First-principles data

gas-phase dissociation AlHMe → AlH + CH3
functional: CCSD(T)//ωB97X-D3(BJ)
remark: not checked against measurements
bond dissociation energy at 0 K: 1.91 eV

the gas-phase reaction Sc(acac)3 → Sc(CH3C(O)CHC(CH2)O)(acac) + Hacac, Hacac: acetylacetone (enol), acac: acetylacetonate
functional: ωB97M-V//PBE0-D3(BJ)
remark: not checked against measurements
enthalpy of reaction at 298 K: 293.9 kJ mol⁻¹

H-terminated Si(111) (one H per surface Si atom), etch step (*Si)2Si(OH)2 + H2O(g) → (*Si)Si(OH)3 + *SiH (H2O breaking the Si-Si back bond; once the site has reacted with 1 H2O), simulation cell of 1.15 nm²
functional: r2SCAN+rVV10
length of the newly formed Si–O bond in the product: 1.65 Å
length of the newly formed Si–H bond in the product: 1.48 Å

clean W(110), reaction Hf(OtBu)4 → C16H35HfO4* + H* (by C-H scission; Hf(OtBu)4 = tetrakis(tert-butoxo)hafnium) at a full inhibitor layer of pyridine (bound by pyridine → C5H4N* + ½ H2; 4.7 per nm²), less one molecule per cell,, A = 1.48 nm² per cell
functional: r2SCAN+rVV10
remark: not checked against measurements; the inhibitors move aside, over an unknown barrier
E_TS relative to the separated reactants: 0.06 eV
activation energy from the adsorbed state: 1.46 eV
transition-state destabilization by the inhibitor (positive if raised), inhibited minus uninhibited surface at their respective best sites: 2.97 eV
reaction energy from the separated reactants to the adsorbed products: -0.37 eV

C2H6 adsorbed on a bare anatase TiO2(101) slab, 0.86 intact molecules per nm²
functional: RPBE-D3//r2SCAN+rVV10
E_slab+ads − E_slab − E_ads,free: -0.35 eV

hydrogen interstitial (H_i) in amorphous Ga-Zn oxide with Ga:Zn = 1:5, averaged over 17 sites surrounded by 2 Zn
functional: HSE06
remark: a learned potential made the glass; not checked against measurements
lowest single-jump barrier, M–H → M′–H, charge -1: 0.83 eV

TiN(111) covered by 2/3 ML O + 1/3 ML OH, both on the N sites that continue the bulk lattice, C atom (in C4H12N, which has no bond to the surface; bonded to 2 H, N and C) of reacted BuNH2 (turned into C4H12N (with H from the slab, with no bond to the surface)), θ = 1.08 nm⁻²
functional: r2SCAN ΔSCF on r2SCAN+rVV10 geometries
remark: not checked against measurements; an idealized termination; other products may be lower
initial-state part of the C 1s shift (relative to C bonded to 2 H, N and C in gaseous BuNH2, after adding the adsorbate-free surface's work function): 1.95 eV

α-cristobalite SiO2(101) with 4.9 single silanols per nm², band of the rock of CH3 bonded to C (mixed with the bend of CH bonded to two C and Hf; the higher in wavenumber of 2 such; 3 modes per cell) at the reacting site after the step O-H* + Hf(MeCp)2Me(OMe) → O-Hf(MeCp)2(OMe)* + CH4, 1.6 nm² cell
functional: r2SCAN+rVV10
remark: the product may have lower forms
proportion of the band due to the named motion: 50 %

a free-standing (110) film of 6 cation layers cut from tetragonal (P42/nmc) ZrO2, indexed on a 3.6 × 3.6 × 5.2 Å cell, with 1 NH3 taken up on each face per 26 Å² cell
functional: r2SCAN+rVV10
remark: not checked against measurements; it may have no barrier to the lower form; sensitive to the arrangement of H; only metastable; the k-mesh can miss a band edge
E_vac − E_CBM(bulk) at the surface with the higher vacuum level: 2.14 eV
EA (bulk band edge, lower-vacuum-level surface): 2.09 eV

surface step Ru(CH3C(CH)C(CH2)CH3)(CO)3* → Ru(CO)3* + CH3C(CH)C(CH2)CH3* on the Ru(10-15) surface
functional: optB88-vdW//rev-vdW-DF2
remark: this method puts whole depositions too far uphill
reaction energy E_rxn, non-interacting separate adsorbates: 0.01 eV

lanthanum and gadolinium co-doped monoclinic HfO2 (P21/c) on 3.12% and 3.12% of cation sites respectively, with 1.56% of O sites vacant for charge compensation, unstressed, disorder represented by a single Hf30LaGdO63 quasirandom cell
functional: LDA
average clamped static dielectric constant: 17.9
smallest principal component of the clamped static dielectric tensor: 14.9
intermediate principal low-frequency dielectric constant at constant strain, ionic plus electronic: 18.7
largest eigenvalue of the static dielectric tensor at fixed strain: 20.0

aqueous [MoO2F2(OH)]⁻, distorted trigonal bipyramidal, singlet
functional: ωB97M-V/SMD//B3LYP-D4 with no outer waters
ε_HOMO: -10.953 eV
ε_LUMO (orbital may be diffuse): -0.016 eV
gas-to-solution transfer energy (continuum solvent model): -245.5 kJ mol⁻¹
dipole moment μ about the centre of mass: 2.92 D

Al(N(CH3)2)2Cp adsorbed on Al-terminated Al3Ti(110)
functional: detailed balance with unit sticking on optB88-vdW//rev-vdW-DF2
remark: the same calculation in rev-vdW-DF2 missed its lab check on binding energies
lg(k_des/s⁻¹) at T = 200 °C: -7.2
lg(k_des/s⁻¹) at T = 300 °C: -2.3
lg(k_des/s⁻¹) at T = 400 °C: 1.1

an isolated pair of neutral Rb and Cs atoms, lowest electronic state found, classical scattering by the repulsive part of the potential, by centre-of-mass energy
functional: scalar-relativistic PBE0
remark: not checked against measurements
MTCS at 100 eV: 6.21 Å²
MTCS at 300 eV: 3.63 Å²
MTCS at 1000 eV: 1.90 Å²
MTCS at 3000 eV: 0.995 Å²

H3PO4-assisted hydrolysis of the Si–N bond in the silicon oxynitride cluster model Si(OSiH3)3-NHSiH3 in aqueous solution, associative attack at 1 molar etchant, with 3 more water molecules included explicitly
functional: ωB97M-V/SMD//B3LYP-D4
remark: this method missed its lab check
Gibbs free energy of association of the separated reactants into the reactant complex at 25 °C: 28.2 kJ mol⁻¹
free energy of the Si–O bond-forming transition state TS1 relative to the isolated reactants at 25 °C: 61.8 kJ mol⁻¹
G(first intermediate, adduct) − G(separated reactants) at 25 °C: 47.0 kJ mol⁻¹
relative Gibbs energy of TS2 (hydrogen transfer, 25 °C, separated reactants as zero): 51.5 kJ mol⁻¹
relative free energy at 25 °C of the adduct formed as the second intermediate, with the sum of the isolated reactants set to zero: 23.1 kJ mol⁻¹
G(TS3, Si-N breaking) − ΣG(isolated reactants) at 25 °C: 31.1 kJ mol⁻¹

In in place of one Mo atom 5.0 Å below the Si-terminated tetragonal MoSi2(112) surface
functional: RPBE on rescaled rev-vdW-DF2 geometries
remark: the same calculation in rev-vdW-DF2 missed its lab check on pure metals
formation energy of substitutional In at the Mo site relative to InH3(g) − 3/2 H2(g) and Mo(s): 2.91 eV